Nb8Fe (space group Fmmm), (010) surface, 14.5 Å film | DFT (PBEsol) | density of states within about 0.2 eV of the Fermi energy: 0.983 states/eV per atom
Hf2FeCu (space group P4/mmm), (110) surface, 6.6 Å film | DFT (PBEsol) (remark: doubtful) | density of states within about 0.2 eV of the Fermi energy: 0.828 states/eV per atom
BaPt<sub>4</sub>Si<sub>4</sub> (space group I4/m, No. 87) | r2SCAN+SOC | density of states within about 0.2 eV of the Fermi energy: 0.240 states/eV per atom
Ti<sub>3</sub>Nb<sub>2</sub>C<sub>4</sub>(001) slab (space group C2/m, No. 12), 6.5 Å film | DFT-LDA | density of states within about 0.2 eV of the Fermi energy: 0.803 states/eV per atom
CaPt<sub>2</sub>In (space group P6<sub>3</sub>/mmc, No. 194) | rev-vdW-DF2 | density of states within about 0.2 eV of the Fermi energy: 0.408 states/eV per atom
Mg<sub>6</sub>Pt<sub>5</sub>Ag, (001) film, about 14 Å thick ({101} on the underlying tetragonal axes) | optB88-vdW | density of states within about 0.2 eV of the Fermi energy: 0.289 states/eV per atom
Sr<sub>4</sub>Sb<sub>2</sub>N, (100) film, about 10 Å thick (on the ordered crystal's own axes), with As for the outermost Sb | HSEsol+SOC | density of states within about 0.2 eV of the Fermi energy: 0.819 states/eV per atom
SrMgPd<sub>2</sub>Ga(100) slab (space group I-4m2, No. 119), 4.2 Å film | HISS+SOC (remark: doubtful) | density of states within about 0.2 eV of the Fermi energy: 0.387 states/eV per atom